Calculated properties

formula & symmetry & method & remark & heat of formation [eV atom⁻¹] \\
\hline
monoclinic Zr2TaSe2S3Te & No. 8 & rev-vdW-DF2 & doubtful: it includes the strain energy of another functional's geometry & -1.31 \\